Crystal, Space group, System, Functional, Remark, Result
monoclinic ordered MgSnSe1.5Te0.5, "Cm, #8", "(100) biaxial strain, ε = -2%", PET-OMat-S (machine-learned potential), -, ΔE vs. the undeformed cell 3.976 meV per atom; mean in-plane stress σ∥ (positive = tensile) -1.204 GPa
RbSnInBr4Cl2, C2, -2.4% biaxial strain in the (001) plane, r2SCAN+D3(BJ), -, ΔE vs. the undeformed cell 3.152 meV per atom; mean in-plane stress σ∥ (positive = tensile) -0.562 GPa
monoclinic ordered Al0.5Sc0.5N, "C2/m, #12", "(100) biaxial strain, ε = +3%", DFT-PBEsol, -, ΔE vs. the undeformed cell 28.10 meV per atom; mean in-plane stress σ∥ (positive = tensile) 14.43 GPa
MgIn2HfO6, R3, -3% uniaxial strain along [11-20], DFT-r2SCAN, -, ΔE vs. the undeformed cell 6.939 meV per atom; uniaxial tensile stress (negative in compression) -5.956 GPa
rhombohedral SrLa2SnO6, "R-3, #148", "-4.5% strain along the [11-20] axis, no transverse cell relaxation", WC, -, ΔE vs. the undeformed cell 21.65 meV per atom; uniaxial tensile stress (negative in compression) -10.02 GPa
zinc-blende AlP, F-43m, +3% biaxial strain in the (111) plane, PET-OMAD-S (machine-learned potential), -, ΔE vs. the undeformed cell 19.45 meV per atom; mean in-plane stress σ∥ (positive = tensile) 4.896 GPa
orthorhombic Ba4P2O, "Cmce, #64", "(001) biaxial strain, ε = -1%", optB88-vdW, -, ΔE vs. the undeformed cell 1.153 meV per atom; mean in-plane stress σ∥ (positive = tensile) -0.592 GPa
trigonal SrSbBiO6, "P312, #149", uniaxially strained by +3% along [11-20], PET-OMat-S (machine-learned potential), -, ΔE vs. the undeformed cell 5.644 meV per atom; uniaxial tensile stress (negative in compression) 3.868 GPa
trigonal ordered Cd0.5Hg0.25Zn0.25Te, "P3m1, #156", under +6.75% shear between [0001] and [11-20], DFT-r2SCAN, -, ΔE vs. the undeformed cell 6.066 meV per atom; τ_shear 0.852 GPa
Ba2Nb2O7, C2/m, "+3% uniaxial strain along [010], other dimensions held", DFT-PBEsol, -, ΔE vs. the undeformed cell 3.774 meV per atom; uniaxial tensile stress (negative in compression) 2.011 GPa
cubic lead diselenide, "Pa-3, #205", "(111) biaxial strain, ε = +2.4%", SevenNet-0 (machine-learned potential), -, ΔE vs. the undeformed cell 2.176 meV per atom; mean in-plane stress σ∥ (positive = tensile) 0.464 GPa
α-beryllium monoxide, -, "+2% biaxial strain in (10-10), no Poisson relaxation", DFT-r2SCAN, -, ΔE vs. the undeformed cell 8.584 meV per atom; mean in-plane stress σ∥ (positive = tensile) 10.26 GPa
TiSiO4, Cmmm, +1.5% shear strain between [010] and [001], rigid-ion Morse (force field), -, ΔE vs. the undeformed cell 0.391 meV per atom; τ_shear 0.910 GPa
trigonal hafnium molybdate, "P-3m1, #164", "(0001) biaxial strain, ε = -3.6%", r2SCAN+D3(BJ), -, ΔE vs. the undeformed cell 16.30 meV per atom; mean in-plane stress σ∥ (positive = tensile) -4.482 GPa
hexagonal Ru5Ni, "P-6m2, #187", uniaxially strained by +3.6% along [1-100], PET-OMat-S (machine-learned potential), -, ΔE vs. the undeformed cell 20.34 meV per atom; uniaxial tensile stress (negative in compression) 13.19 GPa
2H-gold, -, uniaxially strained by -1% along [11-20], r2SCAN+D3(BJ), "doubtful: the k-mesh, or the interpolation on it, may be too coarse", ΔE vs. the undeformed cell 0.898 meV per atom; uniaxial tensile stress (negative in compression) -1.778 GPa
cubic rubidium hexafluorotantalate(V), "Fm-3m, #225", uniaxially strained by +2% along [001], DFT-r2SCAN, -, ΔE vs. the undeformed cell 1.016 meV per atom; uniaxial tensile stress (negative in compression) 0.574 GPa
trigonal ordered AlP0.5As0.5, "P3m1, #156", "(0001) biaxial strain, ε = +2.4%", DFT-PBEsol, -, ΔE vs. the undeformed cell 12.90 meV per atom; mean in-plane stress σ∥ (positive = tensile) 3.873 GPa
orthorhombic ordered Ga0.75Al0.25P0.25As0.75, "Pmm2, #25", "(001) biaxial strain, ε = +1%", mBEEF, doubtful: the cell may not be fully relaxed, ΔE vs. the undeformed cell 2.960 meV per atom; mean in-plane stress σ∥ (positive = tensile) 1.801 GPa
orthorhombic YLuO3, "Pnma, #62", "(001) biaxial strain, ε = +3%", DFT-r2SCAN, -, ΔE vs. the undeformed cell 20.77 meV per atom; mean in-plane stress σ∥ (positive = tensile) 7.906 GPa
trigonal ScInAlN3, "P3m1, #156", "(0001) biaxial strain, ε = +2%", r2SCAN+rVV10, -, ΔE vs. the undeformed cell 13.17 meV per atom; mean in-plane stress σ∥ (positive = tensile) 9.653 GPa
TeS2, C2, +6.75% shear strain between [001] and [010], PET-MAD-S 1.6+D3(BJ) (machine-learned potential), doubtful: it relaxed to a cell whose proportions differ from the given one's by over 8%, ΔE vs. the undeformed cell 12.59 meV per atom; τ_shear 2.276 GPa
rhombohedral ordered Cd0.25Hg0.25Zn0.5S, "R3m, #160", uniaxially strained by -1.5% along [11-20], r2SCAN+D3(BJ), -, ΔE vs. the undeformed cell 0.963 meV per atom; uniaxial tensile stress (negative in compression) -0.933 GPa
monoclinic hafnium trisulphide, "P2_1/m, #11", under +5.4% shear between [100] and [010], rVV10, -, ΔE vs. the undeformed cell 6.430 meV per atom; τ_shear 1.825 GPa
alpha-gallium sesquioxide, "R-3c, #167", "+3% biaxial strain in (10-10), no Poisson relaxation", GFN1-xTB (tight binding), -, ΔE vs. the undeformed cell 15.07 meV per atom; mean in-plane stress σ∥ (positive = tensile) 6.708 GPa
beta-cristobalite silicon(IV) oxide, "I-42d, #122", "+3% strain along the [100] axis, no transverse cell relaxation", DFT-PBEsol, -, ΔE vs. the undeformed cell 3.356 meV per atom; uniaxial tensile stress (negative in compression) 2.630 GPa
tetragonal lithium aluminum iodide, "I-4, #82", "-1.5% biaxial strain in (100), no Poisson relaxation", DFT-PBEsol, -, ΔE vs. the undeformed cell 0.970 meV per atom; mean in-plane stress σ∥ (positive = tensile) -0.280 GPa
AgCd2AlTe4, I-42m, +1.5% biaxial strain in the (001) plane, DFT-r2SCAN, -, ΔE vs. the undeformed cell 1.878 meV per atom; mean in-plane stress σ∥ (positive = tensile) 0.601 GPa
orthorhombic Li5AgCu4, "Cmmm, #65", uniaxially strained by -1.5% along [100], MACE-MPA-0 (machine-learned potential), -, ΔE vs. the undeformed cell 0.368 meV per atom; uniaxial tensile stress (negative in compression) -0.537 GPa
CdSiN2, I-42d, "-2.25% biaxial strain in the (001) plane, other dimensions held", vdW-DF2, -, ΔE vs. the undeformed cell 15.26 meV per atom; mean in-plane stress σ∥ (positive = tensile) -8.876 GPa
tetragonal SrLu2S2H4, "I4/mmm, #139", uniaxially strained by +1% along [100], DFT-PBEsol, -, ΔE vs. the undeformed cell 0.631 meV per atom; uniaxial tensile stress (negative in compression) 1.434 GPa
wurtzite-kesterite CZSiS, -, "(001) biaxial strain, ε = +0.75%", DFT-r2SCAN, -, ΔE vs. the undeformed cell 1.005 meV per atom; mean in-plane stress σ∥ (positive = tensile) 1.192 GPa